V3Eu5O7S6 (space group Pmmn, No. 59); r2SCAN meta-GGA; number of 5d electrons per europium atom in filled states 1.2; band center ε_5d − E_F of occupied Eu states -3.54 eV; number of 4f electrons per europium atom in filled states 6.4; band center ε_4f − E_F of occupied Eu states -0.92 eV; number of 3d electrons per vanadium atom in filled states 3.2; band center ε_3d − E_F of occupied V states -3.02 eV
MnBa2PoO6 (space group Fm-3m, No. 225); r²SCAN+U; number of 5p electrons per barium atom in filled states 5.9; centroid of the occupied Ba 5p PDOS (E_VBM = 0) -11.41 eV; number of 3d electrons per manganese atom in filled states 4.8; centroid of the occupied Mn 3d PDOS (E_VBM = 0) -4.20 eV; number of 6p electrons per polonium atom in filled states 1.6; centroid of the occupied Po 6p PDOS (E_VBM = 0) -5.64 eV
VSn2F6 (space group C2/c, No. 15); r²SCAN+U; number of 5s electrons per tin atom in filled states 1.7; centroid of the occupied Sn 5s PDOS (E_VBM = 0) -5.14 eV; number of 5p electrons per tin atom in filled states 0.9; centroid of the occupied Sn 5p PDOS (E_VBM = 0) -5.59 eV; number of 3d electrons per vanadium atom in filled states 3.4; centroid of the occupied V 3d PDOS (E_VBM = 0) -0.59 eV
Zn4CrV (space group F-43m, No. 216); r2SCAN meta-GGA; number of 3d electrons per vanadium atom in filled states 4.1; band center ε_3d − E_F of occupied V states -0.94 eV; number of 3d electrons per chromium atom in filled states 5.2; band center ε_3d − E_F of occupied Cr states -1.38 eV; number of 3d electrons per zinc atom in filled states 10; band center ε_3d − E_F of occupied Zn states -7.39 eV
InNiLa4 (space group C2/c, No. 15); r2SCAN meta-GGA; number of 5d electrons per lanthanum atom in filled states 2.3; band center ε_5d − E_F of occupied La states -1.33 eV; number of 4f electrons per lanthanum atom in filled states 0.1; band center ε_4f − E_F of occupied La states -1.13 eV; number of 3d electrons per nickel atom in filled states 8.8; band center ε_3d − E_F of occupied Ni states -2.12 eV
La3SiN3Se2 (space group R-3); r2SCAN meta-GGA; number of 2p electrons per nitrogen atom in filled states 4.2; centroid of the occupied N 2p PDOS (E_VBM = 0) -1.68 eV; number of 4p electrons per selenium atom in filled states 4.7; centroid of the occupied Se 4p PDOS (E_VBM = 0) -1.35 eV
BiLiCs2F6 (space group Fm-3m, No. 225); r2SCAN meta-GGA; number of 5p electrons per cesium atom in filled states 5.9; centroid of the occupied Cs 5p PDOS (E_VBM = 0) -5.79 eV; number of 6s electrons per bismuth atom in filled states 1.8; centroid of the occupied Bi 6s PDOS (E_VBM = 0) -7.36 eV; number of 6p electrons per bismuth atom in filled states 1.0; centroid of the occupied Bi 6p PDOS (E_VBM = 0) -3.96 eV
NaCs2P7 (space group P2_1/c, No. 14); r²SCAN+rVV10; number of 5p electrons per cesium atom in filled states 6.0; centroid of the occupied Cs 5p PDOS (E_VBM = 0) -8.58 eV; number of 3p electrons per phosphorus atom in filled states 3.6; centroid of the occupied P 3p PDOS (E_VBM = 0) -2.86 eV
PdFr2H6 (space group Fm-3m, No. 225); r2SCAN meta-GGA; number of 4d electrons per palladium atom in filled states 9.0; centroid of the occupied Pd 4d PDOS (E_VBM = 0) -2.11 eV; number of 1s electrons per hydrogen atom in filled states 1.3; centroid of the occupied H 1s PDOS (E_VBM = 0) -1.24 eV
Al3InSb4 (space group P-43m, No. 215); r²SCAN+rVV10; number of 5p electrons per antimony atom in filled states 3.6; centroid of the occupied Sb 5p PDOS (E_VBM = 0) -2.56 eV
ZnCo8Nb3 (space group R3m, No. 160); r2SCAN meta-GGA; number of 4d electrons per niobium atom in filled states 4.4; band center ε_4d − E_F of occupied Nb states -2.53 eV; number of 3d electrons per cobalt atom in filled states 7.8; band center ε_3d − E_F of occupied Co states -2.76 eV; number of 3d electrons per zinc atom in filled states 9.9; band center ε_3d − E_F of occupied Zn states -7.46 eV
CaMnSb3 (space group Pbcm); r2SCAN meta-GGA; number of 3d electrons per manganese atom in filled states 5.6; band center ε_3d − E_F of occupied Mn states -3.21 eV; number of 5s electrons per antimony atom in filled states 1.8; band center ε_5s − E_F of occupied Sb states -9.32 eV; number of 5p electrons per antimony atom in filled states 3.8; band center ε_5p − E_F of occupied Sb states -2.79 eV
In5ZnZr2 (space group Pbam, No. 55); r2SCAN meta-GGA; number of 4d electrons per zirconium atom in filled states 3.4; band center ε_4d − E_F of occupied Zr states -2.33 eV; number of 3d electrons per zinc atom in filled states 10; band center ε_3d − E_F of occupied Zn states -7.90 eV; number of 5s electrons per indium atom in filled states 1.1; band center ε_5s − E_F of occupied In states -6.36 eV
Pt9Pd2Sb (space group P4/mmm, No. 123); r2SCAN meta-GGA; number of 5p electrons per antimony atom in filled states 3.0; band center ε_5p − E_F of occupied Sb states -5.97 eV
Bi3In4Ca2 (space group C2/m, No. 12); r²SCAN+rVV10; number of 5s electrons per indium atom in filled states 1.4; band center ε_5s − E_F of occupied In states -4.98 eV; number of 5p electrons per indium atom in filled states 2.0; number of 6s electrons per bismuth atom in filled states 1.8; band center ε_6s − E_F of occupied Bi states -10.85 eV; number of 6p electrons per bismuth atom in filled states 3.5
Ba5OSe4 (space group I4, No. 79); r²SCAN+rVV10; number of 5p electrons per barium atom in filled states 6.0; centroid of the occupied Ba 5p PDOS (E_VBM = 0) -11.87 eV; number of 2p electrons per oxygen atom in filled states 5.4; centroid of the occupied O 2p PDOS (E_VBM = 0) -0.95 eV; number of 4p electrons per selenium atom in filled states 5.4; centroid of the occupied Se 4p PDOS (E_VBM = 0) -0.88 eV
BiAu14Ag (space group P4/mmm, No. 123); r2SCAN meta-GGA; number of 4d electrons per silver atom in filled states 9.9; band center ε_4d − E_F of occupied Ag states -4.47 eV; number of 5d electrons per gold atom in filled states 9.8; band center ε_5d − E_F of occupied Au states -4.26 eV; number of 6s electrons per bismuth atom in filled states 1.9; band center ε_6s − E_F of occupied Bi states -11.04 eV
C8H20Cu3N2O14P4 (space group P-1, No. 2); r²SCAN+rVV10; number of 2p electrons per nitrogen atom in filled states 3.5; centroid of the occupied N 2p PDOS (E_VBM = 0) -7.38 eV; number of 1s electrons per hydrogen atom in filled states 0.6; centroid of the occupied H 1s PDOS (E_VBM = 0) -5.90 eV; number of 3d electrons per copper atom in filled states 9.2; centroid of the occupied Cu 3d PDOS (E_VBM = 0) -1.91 eV
SnPtTm (space group P-62m, No. 189); r2SCAN meta-GGA; number of 5d electrons per thulium atom in filled states 2.1; band center ε_5d − E_F of occupied Tm states -2.97 eV; number of 5d electrons per platinum atom in filled states 9.0; band center ε_5d − E_F of occupied Pt states -3.84 eV; number of 5s electrons per tin atom in filled states 1.3; band center ε_5s − E_F of occupied Sn states -8.16 eV
NpPb2O5 (space group Immm, No. 71); r²SCAN+U; number of 6s electrons per lead atom in filled states 1.8; centroid of the occupied Pb 6s PDOS (E_VBM = 0) -5.54 eV; number of 6p electrons per lead atom in filled states 0.9; centroid of the occupied Pb 6p PDOS (E_VBM = 0) -3.11 eV; number of 6d electrons per neptunium atom in filled states 1.7; centroid of the occupied Np 6d PDOS (E_VBM = 0) -3.66 eV
In6Ga3Br14 (space group P3); r²SCAN+rVV10; number of 4p electrons per bromine atom in filled states 5.3; centroid of the occupied Br 4p PDOS (E_VBM = 0) -3.38 eV
VS2 (space group P63mc); r²SCAN+rVV10; number of 3d electrons per vanadium atom in filled states 3.7; band center ε_3d − E_F of occupied V states -3.08 eV; number of 3p electrons per sulfur atom in filled states 4.4; band center ε_3p − E_F of occupied S states -3.60 eV
AlRh2La2 (space group C2/c, No. 15); r2SCAN meta-GGA; number of 3p electrons per aluminum atom in filled states 2.0; band center ε_3p − E_F of occupied Al states -2.44 eV
CuZrAs2 (space group P4/nmm, No. 129); r2SCAN meta-GGA; number of 4p electrons per arsenic atom in filled states 3.7; band center ε_4p − E_F of occupied As states -4.50 eV